transition-state theory on ωB97M-V//r²SCAN+rVV10 predicts that the reaction O-H* + HfCl4 → O-HfCl3* + HCl at a full inhibitor layer of aniline (bound by aniline + OH* → C6H6N* + H2O; 4.2 per nm²), less one molecule per cell, on amorphous HfO2 with 6.7 OH per nm² (1.19 nm² cell, gas at 10 Pa) (remark: not checked against measurements; from a constrained structure, not a true saddle; one patch of a glass that a learned potential made; the top may be a constrained point on the way into the layer; with estimated vibrations) has a lg(r_net / s⁻¹) per site, competing pathways excluded, T = 250 °C of 4.0 and a lg(r_net / s⁻¹) per site, competing pathways excluded, T = 350 °C of 3.7.
transition-state theory on r²SCAN+rVV10 gives the reaction [C6H6N]* + MoO2Cl2 → Cl* + [C6H6N]MoO2Cl at a full inhibitor layer of aniline (bound by aniline + OH* → C6H6N* + H2O; 3.6 per nm²), less one molecule per cell, on native oxide of Co metal (wurtzite CoO(0001) model, 5.7 bridging OH groups per nm²) (lateral cell area 1.40 nm², under 10 Pa of gas) (remark: not checked against measurements; other bonds change too; with estimated vibrations) an Arrhenius activation energy for product desorption into the gas phase at 400 °C of 1.80 eV, a log10 A (s⁻¹) for desorption of the gaseous product at 400 °C of 18.7 and a log10 k in s⁻¹ for the product desorption step at 400 °C of 5.2.
transition-state theory on r²SCAN+rVV10 gives the reaction C2H5O* → C2H4O + H* at a full inhibitor layer of ethanol (bound by EtOH → C2H5O* + ½ H2; 5.9 per nm²) on bare Mo(110) (1.54 nm² cell) (remark: this method missed its lab check on layers' densities and losses; the initial surface has a lower form; the loss may only thin the layer; with estimated vibrations) a lg(r_net / s⁻¹) per site, competing pathways excluded, T = 150 °C of -4.6, a lg(r_net / s⁻¹) per site, competing pathways excluded, T = 250 °C of -0.4, a lg(r_net / s⁻¹) per site, competing pathways excluded, T = 350 °C of 2.3 and a lg(r_net / s⁻¹) per site, competing pathways excluded, T = 450 °C of 4.3.
transition-state theory on rev-vdW-DF2//r²SCAN+rVV10 gives dicarbonyl(cyclopentadienyl)(ethyl)ruthenium adsorbed on clean (0001) surface of cobalt (lateral cell area 0.84 nm², under 10 Pa of gas) (remark: this method missed its lab check on desorption) a lg θeq for molecular adsorption at 250 °C, with no reactions considered of 0.0.
optB88-vdW//r²SCAN+rVV10 predicts that the reaction N-H* + Hf(NMe2)4 → N-Hf(NMe2)3* + HNMe2 (Hf(NMe2)4 = tetrakis(dimethylamido)hafnium) at a full inhibitor layer of 1,2-ethanedithiol (bound by ethanedithiol + NH2* → C2H5S2* + NH3; 3.4 per nm²) on amorphous Si3N4 with 4.3 NH2 and 4.3 NH per nm² (1.16 nm² cell) (remark: not checked against measurements; its edge-sharing tetrahedra may be unusually reactive; one patch of a glass that a learned potential made; the reference layer relaxed to a lower form; the slab has a lower form) has a ΔEr for forming the adsorbed products from the non-interacting reactants of 0.83 eV.
transition-state theory on rev-vdW-DF2//r²SCAN+rVV10 predicts that the reaction O-[C3H9Si]* + HfCl4 → O-HfCl3* + [C3H9Si]Cl at a full inhibitor layer of (dimethylamino)trimethylsilane (bound by SiMe3(NMe2) + H* → SiC3H9* + C2H7N; 3.4 per nm²), less one molecule per cell, on amorphous InGaZnO4 with 6.9 OH per nm² (1.16 nm² cell, gas at 10 Pa) (remark: not checked against measurements; one patch of a glass that a learned potential made; the slab has a lower form; with estimated vibrations) has a decadic logarithm of the rate coefficient in s⁻¹ for reaction out of the adsorbed state at 250 °C of 0.3.
transition-state theory on rev-vdW-DF2//r²SCAN+rVV10 gives the reaction MoCl5 → MoCl4* + Cl* at a full inhibitor layer of pentanenitrile (bound by BuCN → C5H8N* + ½ H2; 2.8 per nm²), less one molecule per cell, on TiN (100), bare (lateral cell area 1.78 nm², under 10 Pa of gas) (remark: not checked against measurements; an unconfirmed saddle; its electronic state is in doubt; the product can fall back, so it assumes a further step that takes 1 s; with estimated vibrations) a lg(r_net / s⁻¹) per site, competing pathways excluded, T = 250 °C of 1.5, a lg(r_net / s⁻¹) per site, competing pathways excluded, T = 400 °C of 1.2 and a lg(r_net / s⁻¹) per site, competing pathways excluded, T = 550 °C of 1.1.
transition-state theory on r²SCAN+rVV10 predicts that H2O adsorbed on a full inhibitor layer of benzenethiol (bound by PhSH → C6H5S* + ½ H2; 1.9 per nm²) on clean (0001) surface of ruthenium (lateral cell area 1.57 nm², under 10 Pa of gas) (remark: this method missed its lab check on layers' densities and losses) has a lg θeq for molecular adsorption at 250 °C, with no reactions considered of -6.9.
transition-state theory on r²SCAN+rVV10 predicts that H2 adsorbed on methylated amorphous SiO2 (a model of SiOCH), with 2.8 Si-CH3 and 1.4 OH per nm², carrying the product of Mo(CO)6 → Mo(CO)5* + CO (1.45 nm² cell) (remark: not checked against measurements; one patch of a glass that a learned potential made; the slab may have a lower form) has a log10 of the pre-exponential factor for molecular desorption in s⁻¹ at 250 °C of 12.5, a common logarithm of k_des in s⁻¹ for the molecularly adsorbed species leaving intact at 150 °C of 12.6, a common logarithm of k_des in s⁻¹ for the molecularly adsorbed species leaving intact at 250 °C of 12.6, a common logarithm of k_des in s⁻¹ for the molecularly adsorbed species leaving intact at 350 °C of 12.6 and a common logarithm of k_des in s⁻¹ for the molecularly adsorbed species leaving intact at 450 °C of 12.5.
transition-state theory on r²SCAN+rVV10 predicts that the reaction Hf(NMe2)4 → C8H23HfN4* + H* (by C-H scission; Hf(NMe2)4 = tetrakis(dimethylamido)hafnium) at a full inhibitor layer of butylsilane (bound by SiH3(nBu) → SiC4H11* + ½ H2; 4.7 per nm²) on clean (110) surface of tungsten (lateral cell area 1.48 nm², under 10 Pa of gas) (remark: not checked against measurements; a product has no bond to the surface, and might desorb; assumes that the H is carried off; with estimated vibrations) has a lg(r_net / s⁻¹) per site, competing pathways excluded, T = 150 °C of -29.6, a lg(r_net / s⁻¹) per site, competing pathways excluded, T = 250 °C of -25.2 and a lg(r_net / s⁻¹) per site, competing pathways excluded, T = 350 °C of -22.2.
ωB97M-V//r²SCAN+rVV10 gives the reaction Mo(cht)(CO)2* + H2 → MoH(CO)2(cht·H)* (with further changes of bonds) on amorphous Ta2O5 (4.7 OH·nm⁻²) following chemisorption of Mo(cht)(CO)3 as Mo(cht)(CO)2* + CO (supercell area of 1.27 nm²) (remark: not checked against measurements; a higher saddle may lie on the way; one patch of a glass that a learned potential made; other bonds change too; the slab has a lower form) an activation barrier from the adsorbed state of 1.68 eV and a transition-state level, with the zero of energy at the separated reactants of 1.52 eV.
rev-vdW-DF2//r²SCAN+rVV10 gives bis(ethylcyclopentadienyl)ruthenium adsorbed on a full inhibitor layer of aniline (bound by aniline + OH* → C6H6N* + H2O; 3.3 per nm²) on hexagonal-phase La2O3(0001) hydroxylated to 10.0 OH groups/nm² (supercell area of 1.20 nm²) (remark: not checked against measurements; the slab has a lower form; the surface has many forms, and lower ones may exist) a molecular adsorption energy (negative if bound) of -0.69 eV.
rev-vdW-DF2//r²SCAN+rVV10 gives the reaction Hf(NMe2)4 → C8H23HfN4* + H* (by C-H scission; Hf(NMe2)4 = tetrakis(dimethylamido)hafnium) at a full inhibitor layer of (dimethylamino)trimethylsilane (bound by SiMe3(NMe2) → SiC4H12N* + CH3*; 1.1 per nm²) on bare W-terminated WC(0001) (supercell area of 0.88 nm²) (remark: not checked against measurements; other bonds change too) a ΔEr for forming the adsorbed products from the non-interacting reactants of -1.15 eV.
optB88-vdW//r²SCAN+rVV10 gives the reaction O-H* + Ru(EtCp)2 → O-Ru(EtCp)* + EtCpH (Ru(EtCp)2 = bis(ethylcyclopentadienyl)ruthenium) at a full inhibitor layer of bis(dimethylamino)dimethylsilane (bound by SiMe2(NMe2)2 + H* → SiC4H12N* + C2H7N; 1.9 per nm²) on disordered RuO2 on Ru(0001) with an OH density of 3.8 nm⁻² (ruthenium native-oxide model) (supercell area of 1.57 nm²) (remark: not checked against measurements; its electronic state is in doubt; one patch of a glass that a learned potential made) an E(separated products) − E(separated reactants) of 1.10 eV.
HSE06-D3(BJ)//r²SCAN+rVV10 gives the reaction Ru(EtCp)2 → C14H17Ru* + H* (by C-H scission; Ru(EtCp)2 = bis(ethylcyclopentadienyl)ruthenium) at a full inhibitor layer of (dimethylamino)trimethylsilane (bound by SiMe3(NMe2) + H* → SiC3H9* + C2H7N; 2.7 per nm²), less one molecule per cell, on amorphous MoO3 with an OH density of 4.1 nm⁻², as a model of native Mo oxide (supercell area of 1.46 nm²) (remark: not checked against measurements; a lower path may exist; a surface atom is drawn up, over an unknown barrier; from a constrained structure, not a true saddle; one patch of a glass that a learned potential made) a transition-state level, with the zero of energy at the separated reactants of -0.01 eV, an activation barrier from the adsorbed state of 1.08 eV and a ΔETS, inhibited minus uninhibited surface, each at its best site of 0.00 eV.
transition-state theory on ωB97M-V//r²SCAN+rVV10 predicts that the reaction C10H23OSi* + H2 → C10H24OSi + H* at a full inhibitor layer of (dimethylamino)dimethyl(octyl)silane (bound by SiMe2(nOct)(NMe2) + H* → SiC10H23* + C2H7N; 2.7 per nm²) on amorphous Al2O3 surface bearing 7.2 OH groups per nm² (lateral cell area 1.11 nm², under 10 Pa of gas) (remark: r2SCAN+rVV10 missed its lab check on layers' densities and losses; crowded by its periodic images; includes a surface proton's move; one patch of a glass that a learned potential made; the slab has a lower form) has an Arrhenius activation energy Ea with the adsorbed state as initial state, T = 250 °C of 1.90 eV and a decadic logarithm of the rate coefficient in s⁻¹ for reaction out of the adsorbed state at 250 °C of -6.8.
rev-vdW-DF2//r²SCAN+rVV10 gives Mo(CO)6 adsorbed on pristine Si–Co–Si trilayer-terminated CoSi2(111) (supercell area of 1.10 nm²) (remark: not checked against measurements; a lower, reacted state exists; includes a rearrangement of the surface; the adsorbed molecule has a nearly broken bond) a molecular adsorption energy (negative if bound) of -0.45 eV.
transition-state theory on optB88-vdW//r²SCAN+rVV10 gives the reaction Hf(MeCp)2Me2 → C14H19Hf* + H* (by C-H scission; Hf(MeCp)2Me2 = dimethylbis(methylcyclopentadienyl)hafnium) on clean TiSi2(001) with the C54 structure (lateral cell area 1.57 nm², under 10 Pa of gas) (remark: r2SCAN+rVV10 missed its lab check on sticking probabilities; includes a rearrangement of the surface; the slab has a lower form) an Arrhenius activation energy Ea with the adsorbed state as initial state, T = 250 °C of 0.79 eV and a decadic logarithm of the rate coefficient in s⁻¹ for reaction out of the adsorbed state at 250 °C of 4.1.
transition-state theory on rev-vdW-DF2//r²SCAN+rVV10 predicts that the reaction Ru(EtCp)2 → C14H17Ru* + H* (by C-H scission; Ru(EtCp)2 = bis(ethylcyclopentadienyl)ruthenium) at a full inhibitor layer of butanoic acid (bound by nPrCOOH → C4H7O2* + ½ H2; 6.1 per nm²), less one molecule per cell, on clean (111) surface of copper (lateral cell area 1.48 nm², under 10 Pa of gas) (remark: not checked against measurements; an unconfirmed saddle; assumes that the H is carried off; the inhibitors move aside, over an unknown barrier; with estimated vibrations) has a lg(r_net / s⁻¹) per site, competing pathways excluded, T = 150 °C of -22.8, a lg(r_net / s⁻¹) per site, competing pathways excluded, T = 250 °C of -18.6 and a lg(r_net / s⁻¹) per site, competing pathways excluded, T = 350 °C of -15.6.
transition-state theory on optB88-vdW//r²SCAN+rVV10 predicts that the reaction [C4H10O3P]H* + Hf(NMe2)4 → [C4H10O3P]Hf(NMe2)3* + HNMe2 (Hf(NMe2)4 = tetrakis(dimethylamido)hafnium) at a full inhibitor layer of butylphosphonic acid (bound by BuPO3H2 + OH* → PC4H10O3* + H2O; 4.5 per nm²), less one molecule per cell, on hydroxylated monoclinic ZrO2(-111), with 4.5 bridging OH per nm² (1.33 nm² cell, gas at 10 Pa) (remark: not checked against measurements; a chelated product may be lower; the reference layer relaxed to a lower form; with estimated vibrations) has a log10 k in s⁻¹ for the product desorption step at 250 °C of 7.2.
r²SCAN+rVV10 gives H2 adsorbed on Si(100)-(2×1), with one H on each dimer atom, carrying the product of Si-H* + Ru(cymene)(chd) → Si-Ru(cymene)(chd·H)* (supercell area of 1.18 nm²) (remark: not checked against measurements; the precursor's own reaction is doubtful) a molecular adsorption energy (negative if bound) of -0.06 eV.
transition-state theory on rev-vdW-DF2//r²SCAN+rVV10 predicts that the reaction Si-H* + B2H6 → Si-B2H5* + H2 on H-terminated Si0.5Ge0.5(100)-(2×1) (one H per dimer atom) (lateral cell area 1.22 nm², under 10 Pa of gas) (remark: this method missed its lab check on sticking probabilities; an approximate top, which may be no true saddle; one random arrangement of the alloy; with estimated vibrations) has a decadic logarithm of the rate coefficient in s⁻¹ for reaction out of the adsorbed state at 250 °C of -3.0.
transition-state theory on r²SCAN+rVV10 predicts that the reaction C4H9S* → C4H9* + S* at a full inhibitor layer of butanethiol (bound by BuSH → C4H9S* + ½ H2; 6.5 per nm²) on bare NiAl(110) (0.92 nm² cell) (remark: this method missed its lab check on layers' densities and losses; the product can fall back, so it assumes a further step that takes 1 s; the products may lie far above their lowest places; with estimated vibrations) has a lg(r_net / s⁻¹) per site, competing pathways excluded, T = 150 °C of -7.9, a lg(r_net / s⁻¹) per site, competing pathways excluded, T = 250 °C of -6.4, a lg(r_net / s⁻¹) per site, competing pathways excluded, T = 350 °C of -5.4 and a lg(r_net / s⁻¹) per site, competing pathways excluded, T = 450 °C of -4.7.
optB88-vdW//r²SCAN+rVV10 predicts that H2 adsorbed on a full inhibitor layer of ethanol (bound by EtOH + OH* → C2H5O* + H2O; 3.4 per nm²) on amorphous WO3 with 4.1 OH/nm² (model of the native oxide on W) (supercell area of 1.46 nm²) (remark: r2SCAN+rVV10 missed its lab check on layers' densities and losses; one patch of a glass that a learned potential made) has a molecular adsorption energy (negative if bound) of -0.14 eV.
transition-state theory on optB88-vdW//r²SCAN+rVV10 gives the reaction Hf(NEtMe)4 → HfC9H24N3* + C3H8N* (Hf(NEtMe)4 = tetrakis(ethylmethylamido)hafnium) on clean (010) surface of orthorhombic NiSi (Pnma, b < a and b < c) (lateral cell area 2.26 nm², under 10 Pa of gas) (remark: r2SCAN+rVV10 missed its lab check on sticking probabilities; the slab has a lower form) a lg(r_net / s⁻¹) per site, competing pathways excluded, T = 150 °C of 4.1, a lg(r_net / s⁻¹) per site, competing pathways excluded, T = 250 °C of 4.0, a lg(r_net / s⁻¹) per site, competing pathways excluded, T = 350 °C of 2.0 and a lg(r_net / s⁻¹) per site, competing pathways excluded, T = 450 °C of -1.1.